First-principles data

At the HISS level, near-interface V_N, Si3N4 on the polar faces of Al0.25Ga0.75N (1.4 Å into the Al0.25Ga0.75N from interface 1, the metal face, (0001), of Al0.25Ga0.75N against Si3N4, at a site bonded to 4 Ga) (remark: one site in one model; the same calculation in HSE06 missed its lab check) shows an Et − Ev (+3/+1), Al0.25Ga0.75N of 1.08 eV, an Et − Ev (+1/0), Al0.25Ga0.75N of 3.81 eV and an Et − Ev (0/-1), Al0.25Ga0.75N of 4.02 eV.